Calculated properties

When one Kr atom in Sc2O3 (amorphous) (solute at rest in its lowest-energy site in one amorphous cell, centred 1.01 Å from the nearest atom of the solute-free host, minimum solute–host separation r(Kr–Sc) = 2.71 Å) is calculated with r2SCAN+rVV10 (remark: a learned potential made the glass; bonds of the glass change), the highest harmonic frequency of the guest (host atoms fixed) is 170 1/cm, the 2nd highest harmonic vibrational wavenumber of the guest in the rigid glass is 120 1/cm and the 3rd largest harmonic wavenumber of the guest species with the host immobilized is 120 1/cm. We ran PBE0-D3(BJ)//ωB97X-D3(BJ) on the gas-phase dissociative ionization e⁻ + CrCp(CO)(NO) → CrCp(CO) + NO⁺ + 2 e⁻ (remark: not checked against measurements) and found that its 0 K thermochemical limit for the reaction is 11.53 eV. When thermal ALD of NiSi on Ni/Si-terminated NiSi(010) (axes b < a < c) from NiCp2, then Si2Cl6, then H2 (doses: 10 Pa for 2 s then 100 Pa for 10 s then 100 Pa for 10 s, with 5 s purges) is calculated with a mean-field microkinetic model on optB88-vdW//rev-vdW-DF2 (worse than guessing on published processes) (remark: this model missed its lab check; growth from the precursor alone may be false; the model has no sink for the precursor's carbon, so any that stays limits growth; saturation is unsure, as dense layers rebuild the surface; self-limited growth, off the film's composition), the net growth per cycle (GPC) of Ni at 400 °C is 3.5 atoms/nm² and the net growth per cycle (GPC) of Si at 400 °C is 1.7 atoms/nm². When an In atom (bonded to 5 O and 1 H; to 6 O without the defect; 2.19 Å from the defect) at an O vacancy holding two H (charge 0; as two H on metals; the missing O was bonded to 1 Ga and 3 Zn; nearest metals Zn at 1.9 Å, Zn at 2.0 Å, Zn at 2.5 Å, Ga at 3.2 Å and Zn at 3.3 Å) in amorphous In-Ga-Zn oxide (In:Ga:Zn = 2:1:3) is calculated with r2SCAN (remark: such values missed their lab check, which had only other elements; a learned potential made the glass), the ¹¹⁵In quadrupole coupling C_Q (eQV_zz/h) is -318 MHz and the electric-field-gradient (EFG) asymmetry η is 0.84. When the gas-phase dissociative ionization e⁻ + Y(NH2)(OEt)2 → Y(NH2)(OEt)⁺ + OEt + 2 e⁻ is calculated with CCSD(T)//ωB97X-D3(BJ) (remark: not checked against measurements; a structure keeps a stray imaginary mode), the 0 K thermochemical limit for the reaction is 10.38 eV. We ran B3LYP-D4/C-PCM with 12 explicit outer waters on aqueous [Pb(NH3)2(H2O)3]²⁺ (square pyramidal, singlet) and found that its average bond distance between lead and ammine nitrogen is 2.498 Å, its d_avg(Pb–OH₂) is 2.682 Å, its number of H-bonds donated by the solute to the outer waters is 8 and its number of HOH···solute hydrogen bonds from the outer waters is 1. We ran binary-encounter-Bethe (BEB) theory on Hartree-Fock orbitals with an ωB97M-V threshold on gaseous VCp2 (name: bis(cyclopentadienyl)vanadium) (remark: not checked against measurements) and found that its total electron-impact ionization cross section at 8 eV is 0.159 Å², its total electron-impact ionization cross section at 10 eV is 1.14 Å², its total electron-impact ionization cross section at 12 eV is 2.80 Å² and its total electron-impact ionization cross section at 15 eV is 5.20 Å². We ran BEEF-vdW on rev-vdW-DF2 geometries on an ordered monolayer of the amine C12H27N (R-NH2 → RNH2*, R = dodecyl) on ZrO2(001) (monoclinic, clean surface) (2-molecule cell, 2.48 molecules/nm²) (remark: this kind of calculation missed its lab check; such changes were mostly too negative; the surface may rebuild to a lower form; includes a rearrangement of the surface) and found that its work function shift relative to the uncoated surface, from the vacuum potential step in the absence of band bending is -1.45 eV. We ran r2SCAN on the F_N-Be_Ga associate in wurtzite gallium(III) nitride (charge +1, Cs symmetry, local vibrational mode: the 5th highest of 5, in a phonon gap) (remark: its lab check passed, but had no case like this) and found that its harmonic ¹⁴N → ¹⁵N isotope shift for an N atom 1.71 Å from the defect Be atom is -5.3 1/cm. We ran r2SCAN on O_i diffusion in TaB2 (tantalum diboride) (P6/mmm) (O surrounded by 2 B and 3 Ta at the rate-determining saddle point for three-dimensional diffusion) (remark: the real crystal is probably full of vacancies, unlike this ideal one; rough, from a coarse k-mesh) and found that its relaxation volume ΔV_rel is 10.8 Å^3. When HF-mediated Si–N bond cleavage in the SiF3-NHSiH3 cluster model of SiN_x in water (A-type (associative) path, +1 explicit H2O, 1 M etchant) is calculated with ωB97M-V/SMD//B3LYP-D4 (remark: this method missed its lab check), the IM3 adduct electronic energy (vs. free reactants) is -111.9 kJ mol⁻¹ and the electronic energy of the exit-channel complex relative to the separated-reactant asymptote is -124.1 kJ mol⁻¹. When Re_Mo in a-MoN (avg. over sites) is calculated with r2SCAN (remark: not checked against measurements; a learned potential made the glass; sites were chosen for an easy hop of the host's atom), the barrier to jump into a neighbouring Mo vacancy is 1.36 eV. When the band of the in-plane vibration of H bonded to three Mo (the higher in wavenumber of 2 such; one mode per cell) at the reacting site before the step Et* + H* → C2H6 (earlier: C2H6 dissociates at a bond to H) on bare Mo(110) surface (computational cell 1.1 nm² in area) is calculated with rev-vdW-DF2 (remark: not checked against measurements), the out-of-plane IR intensity per cell is 0.2 km/mol. When WSi2 (tungsten disilicide) (I4/mmm) (stoichiometric composition) is calculated with r2SCAN + transition-state theory with r2SCAN vibrations (remark: this method missed its lab check on diffusion in compounds; uses lower magnetic states in which it wasn't relaxed; may not be converged with the cell's size; a lower path may exist), the local Arrhenius slope −k_B ∂ln D/∂(1/T) at 300 °C for net-transport, non-tracer D of W within the basal plane is 6.65 eV, the log10 of the mass-transport (not tracer) diffusion coefficient of W in cm²/s at 100 °C in the basal plane is -88.8, the log10 of the mass-transport (not tracer) diffusion coefficient of W in cm²/s at 300 °C in the basal plane is -57.5, the log10 of the mass-transport (not tracer) diffusion coefficient of W in cm²/s at 400 °C in the basal plane is -48.8, the D_0,⟂c(W), net-transport diffusion coefficient, not tracer is 8 cm²/s and the activation volume for net-transport (non-tracer) diffusion of W in the basal plane is 1.31 atomic volumes. We ran HSE06 (partly with r2SCAN force constants) + T-matrix and Boltzmann transport on the point defect Ni_Hf in monoclinic hafnia (P21/c) (defect conc. 1E20/cm3, q = -2, 2 unpaired e⁻, directional avg., excl. free-carrier scattering) (remark: the same calculation in r2SCAN missed its lab check on dopants that give free carriers; leaves out scattering by the defect's spin or reorientation; the host's anharmonic force constants fit less well than usual) and found that its lattice thermal conductivity at 300 K with defect scattering from the mass difference only is 12.4 W/m-K. When the band of the Si-O stretch of O bonded to Ru and Si (one mode per cell) at the reacting site before the step O-Ru(C5H5)(CO)2* + H2O → O-Ru(OH)(CO)2* + CpH (earlier: RuCpEt(CO)2 binds at O-H and loses Et as C2H6) on (101) surface of α-cristobalite SiO2 with 4.9 Q³ silanols/nm² (computational cell 1.6 nm² in area) is calculated with rev-vdW-DF2 (remark: not checked against measurements), the out-of-plane IR intensity per cell is 240 km/mol. When As on Si's site next to Si on C's site in 4H-SiC (P63mc) (4H polytype, charge 0, spin 1/2, on the hexagonal site of C and the quasi-cubic site of Si, about Cs symmetry) is calculated with DD-PBE0 on HSE06 geometries (remark: this charge is never the stable one), the spin population summed over all As atoms is 0.15 electrons, the spin population summed over all C atoms is 0.50 electrons and the spin population summed over all Si atoms is 0.35 electrons. We ran HSE06 (relaxed in HSE06) on N_O in amorphous Ga-Zn oxide (Ga:Zn = 2:1) (at the oxygen site bound to gallium at 1.83 and 1.84 Å and to zinc at 2.02 Å before defect formation) (remark: a learned potential made the glass; not checked against measurements, and a related check on crystals missed; the RPA puts such levels lower in energy; one site in one model) and found that its E_c − ε(1+/1-) is 1.36 eV. When HfI4 adsorbed on H-terminated Si(111), with one H on each top Si atom (molecular adsorption, coverage 0.87 nm⁻²) is calculated with RPBE-D3//r2SCAN+rVV10 (remark: not checked against measurements), the adsorption energy E_ads (negative = exothermic) is -0.48 eV. We ran HSE06 (relaxed in HSE06) on H interstitial in amorphous In-Sb-O (In:Sb = 5:1) (averaged over sites, E_F = CBM, ½H2 reference) (remark: a learned potential made the glass; not checked against measurements) and found that its formation energy of the defect in the +1 charge state is -1.17 eV and its DFE in charge state -1 (hydride only in charge state -1) is 1.63 eV. We ran LAK on r2SCAN geometries on an In atom (bonded to 6 O; 3.26 Å from the defect) at an O vacancy with one H 2.8 Å away (charge -1; as H on metal; the missing O was bonded to 3 In; the metals nearest to the vacant site are In at 1.5 Å, In at 1.9 Å, In at 2.3 Å, In at 2.8 Å and In at 3.4 Å) in amorphous InZnO_x (In/Zn = 5/1) (remark: such values missed their lab check, which had only other elements; a learned potential made the glass; metals trap two of the electrons, and in HSE06 such forms are almost never as stable as charge +1) and found that its ¹¹⁵In quadrupole coupling C_Q (eQV_zz/h) is 207 MHz. When an In atom (bonded to 5 O; 3.09 Å from the defect) at interstitial H (charge +1; as a hydroxyl; nearest metals In at 2.6 Å, In at 2.7 Å, In at 2.7 Å, In at 3.0 Å and In at 3.1 Å) in amorphous oxide with a metal composition of In:Ga:Zn = 4:1:1 is calculated with HSE06 on r2SCAN geometries (remark: such values missed their lab check, which had only other elements; a learned potential made the glass), the ¹¹⁵In quadrupole coupling C_Q (eQV_zz/h) is 370 MHz. We ran optB88-vdW//rev-vdW-DF2 on CH3CH2O adsorbed on Ru(0001) precovered with 1.3 dmbd per nm² (1.59 nm² cell, dmbd: 2,3-dimethylbutadiene) (remark: the same calculation in rev-vdW-DF2 missed its lab check on clean surfaces) and found that its formation energy referenced to gas-phase CH4, H2O and H2 is 0.72 eV. When C on B's site next to Mg on B's site in BN (F-43m) (charge -1, spin 1/2, about C1 symmetry, nucleus: Mg with 4 N at 1.82 to 1.84 Å, part of the defect, 2.61 Å from the atom with the most spin) is calculated with PBEsol on HSE06 geometries (remark: this charge is never the stable one; the isotropic part lacks core polarization), the ²⁵Mg Fermi contact term a_iso is -1.25 MHz and the axial component b of the ²⁵Mg hyperfine tensor (A_∥ = A_iso + 2b) is -0.35 MHz.